## calcium ferrite-type SrSc<sub>2</sub>O<sub>4</sub>
r2SCAN results
formation enthalpy: -3.65 eV atom⁻¹